DFT results

crystal, symmetry, theory, mean atomic volume [A^3/atom]
Al3AsSb2, Imm2, PET-MAD-S 1.6+D3(BJ) (machine-learned potential), 26.8
Ge4IrNiPd2, "Pm, #6", MACE-MPA-0 (machine-learned potential), 15.7
O6Si2Ti, "C2, #5", PET-OMAD-S (machine-learned potential), 14.9
InGa2AlO6, R3, WC, 10.2